First-principles data

1. LiCaAg (#62): PBEsol volume per atom 22.9 Å3/atom
2. Na2Zr(O2)3 (#189): HSE06 calculated energy gap 3.77 eV